Calculated properties

second transition state in the aqueous oxidation of the Si-H bond of SiH(SiH3)(OH)-H (a cluster model of silicon) by H2O2, 3 further explicit waters, etchant at 1 mol/L, multistep oxidation; at this point: H-O forms, Si-H breaks, O-O breaks and H transfer by B3LYP-D4/C-PCM => r(Si–H_leaving) 1.608 Å, imag. freq. (abs. value) 587 cm⁻¹
beta-Ga2O3 (010) (clean surface), C atom (bonded to 3 F and C; C-F 1.32 to 1.41 Å, C-C 1.50 Å) of intact adsorbed hexafluoroacetylacetone (enol), coverage 0.73 × 10¹⁴ cm⁻² by r²SCAN on r²SCAN+rVV10 geometries (remark: the surface is metastable, as it has a lower form; at best metastable, as a reacted form is lower; a bond of the surface opens; less sure, as electrons probably drifted into a level that the hole pulls down) => Bader charge on C in the core-hole state, including the charge of the hole 0.82 e, increase in the adsorbate's Bader electron population with the core hole (an overestimate of the charge transfer) 0.19
polar orthorhombic hafnium oxide (space group Pca2_1, orthorhombic), O_i–O_i pair, charge 0, at a 3-fold site of O, C1 symmetry, local vibrational mode: the 2nd highest of 2, mainly a stretch of O-O by DFT (r2SCAN) (remark: its lab check passed, but had no case like this) => Δω_harm (¹⁶O → ¹⁸O at both defect O atoms) -21.3 cm⁻¹, isotopic shift in harmonic frequency on substituting ¹⁸O for ¹⁶O at a site 1.46 Å from the defect's O -28.4 cm⁻¹
Bi/Pd(111) (single adatom, B step, triangular microfacet) by r²SCAN+rVV10 (remark: this method missed its lab check on barriers; the slab's magnetism may be an artefact) => upper-terrace diffusion barrier (hopping) 0.119 eV, edge-diffusion activation barrier at the lower step edge (hop mechanism) 0.582 eV, step-down diffusion barrier via atomic exchange, relative to the upper-edge site 0.160 eV, ES barrier for descent by exchange, E_saddle(step) − E_saddle(terrace) 0.109 eV
scission of SiClN(CH3)2* into SiN(CH3)2* and Cl* on Si-terminated MnP-type RhSi(011) (cell axes ordered b < a < c) by RPBE//rev-vdW-DF2 => activation barrier relative to the adsorbed reactant 0.71 eV
isolated Ta_ad on Au(111) (biaxial tension, ε = 3%) by transition-state theory on PBEsol (remark: not checked against measurements; the adatom is metastable, as it's lower once it enters or rearranges the surface; the prefactor is assumed, and may be tenfold off) => exchange rate per path with a surface atom at 25 °C 1.9e+11 s⁻¹
HZO (space group Pc, monoclinic), V_O–Mg_Hf pair, O site, 2 Hf + 1 Zr neighbours at a mean 2.11 Å, net moment 1 μB at charge +1 and 0 μB at charge 0 by hybrid DFT (HSE06) (remark: one charge is never the lowest (negative U); from an extrapolated curve; such values missed their lab check) => reorganization energy in charge state +1, from the optimized geometry of charge state 0 1.20 eV, HR factor, q = +1, starting at the q = 0 geometry 31
(111) face of silicon with all top-layer atoms singly terminated by CH3, etch step (*Si)3Si(CH3) + HF(g) + H2O(g) → (*Si)2SiF(CH3) + *SiH + H2O(g) (HF breaking the Si-Si back bond, with H2O as the proton's relay), 1.15 nm² surface cell by RPBE//r²SCAN+rVV10 (remark: not checked against measurements; a better way to the gas may need less) => desorption energy of the gas-phase product -0.04 eV
amorphous In-Zn mixed oxide with a molar In-to-Zn ratio of 1:2, O atom (bonded to 1 In and 3 Zn at 1.97 to 2.16 Å), defect-free, melt-quenched sample 3 by LAK on r²SCAN geometries (remark: such values missed their lab check; a learned potential made the glass) => nuclear quadrupole coupling constant C_Q of ¹⁷O -1.70 MHz
Cl adatom on Al-terminated NiAl(100) by RPBE//rev-vdW-DF2 (remark: the same calculation in rev-vdW-DF2 missed its lab check on binding energies) => harmonic free energy of adsorption at 10 Pa and 200 °C -2.89 eV, harmonic free energy of adsorption at 10 Pa and 300 °C -2.69 eV, harmonic free energy of adsorption at 10 Pa and 400 °C -2.49 eV
Br/CoSi2(111) (Si-Co-Si trilayer termination) at 12.8 Br nm⁻², from the clean surface, removal of one surface atom as Co(g), 1.10 nm² surface cell by rev-vdW-DF2//r²SCAN+rVV10 (remark: not checked against measurements; a rebuilt layer, which a real surface needn't reach; an upper bound) => removal energy at the easiest site found, with any ligands taken from the surface 6.48 eV
α-cristobalite SiO2(101) slab with single (Q3) silanols at a coverage of 4.9 nm⁻², C atom (in a molecule with no bond to the surface; bonded to 3 H and C; one of 3 alike) of intact adsorbed tBuOH, coverage 0.61 × 10¹⁴ cm⁻² by HSE06 ΔSCF on r²SCAN+rVV10 geometries (remark: not checked against measurements) => core-level C 1s binding-energy shift (relative to C bonded to 3 H and C in gaseous tBuOH) 0.14 eV
fluorine-terminated bixbyite-type In2O3(111) with a F surface density of 3.4 nm⁻², reaction In(THF)* + 3 F* → In vacancy + InF3(THF)(g) at a top In atom (originally bonded to 3 O and 3 F), 1.78 nm² surface cell by ωB97M-V//r²SCAN+rVV10 (remark: not checked against measurements; a state may be metastable) => desorption energy of the etching product 6.03 eV
clean (10-10) surface of GaN, C atom (in C8H13Pt; bonded to 3 H and Pt; one of 2 alike) of reacted Pt(MeCp)Me3 (split into C8H13Pt (on Ga and N) and CH3 (on Ga)), coverage 1.01 × 10¹⁴ cm⁻² by r²SCAN on r²SCAN+rVV10 geometries (remark: other products may be lower) => C Bader charge (ground state) -0.14 e, Bader charge on C in the core-hole state, including the charge of the hole -1.06 e, increase in the adsorbate's Bader electron population with the core hole (an overestimate of the charge transfer) 0.32, full span of initial-state C 1s XPS shifts within the set of like atoms (highest − lowest) 0.13 eV
an O dangling bond (backed by one Al and one H) with added H near the interface of amorphous Al2O3 on monolayer WSe2, 1.9 Å into the amorphous Al2O3 from interface 2 by r²SCAN+rVV10 (remark: one site in one model; includes a wider rearrangement of the stack; a lower structure may be missing; not checked against measurements) => binding energy (positive if bound) relative to interstitial H 4.8 Å into the amorphous Al2O3 (Fermi level at the VBM of monolayer WSe2) 0.80 eV, binding energy (positive if bound) relative to interstitial H 4.8 Å into the amorphous Al2O3 (Fermi level at mid-gap of monolayer WSe2) 0.80 eV, binding energy (positive if bound) relative to interstitial H 4.8 Å into the amorphous Al2O3 (Fermi level at the CBM of monolayer WSe2) 0.52 eV
amorphous mixed oxide of indium, gallium and zinc in the atomic proportions 3:1:2, Zn atom (bonded to 5 O; 3.90 Å from the defect) at an O vacancy (charge 0; the missing O was bonded to 3 In and 1 Ga; nearest metals In at 1.5 Å, Ga at 1.8 Å, In at 2.3 Å, In at 2.4 Å and Zn at 3.0 Å) by LAK on r²SCAN geometries (remark: such values missed their lab check; a learned potential made the glass; it may ionize in a larger cell; the sign means little, as η is near 1) => ⁶⁷Zn quadrupolar coupling constant C_Q 14.3 MHz